Simulation summary

Experimentally, TiO(SO4) (phase not stated) has a formation enthalpy of -1637 kJ/mol (298 K). At the r²SCAN+rVV10 level, titanium(IV) oxysulfate (TiO(SO₄)) [C2/c] shows a formation energy from the elements of -2.27 eV atom⁻¹.
At the r²SCAN level, Cu₂Ta₄O₁₁(101̄) surface [C2/c] shows an ionization energy of 5.11 eV.
According to HSE, SrSi2O5 [Cmce] has a computed smallest valence-to-conduction band separation at the same k-point of 6.23 eV and a computed band-gap energy (incl. SOC) of 6.23 eV.
According to derived from AMSET without the carriers' screening of phonons (r²SCAN's bands fitted to HSE06's, with spin-orbit coupling), and from the phonons' Boltzmann equation (r²SCAN+rVV10), Sr₂SiS₄ [P2₁] (temperature: 600, bands: hse06, carriers: holes, doping: 19) has a peak p-type ZT at 600 K with the lattice thermal conductivity scaled from 300 K of 0.276.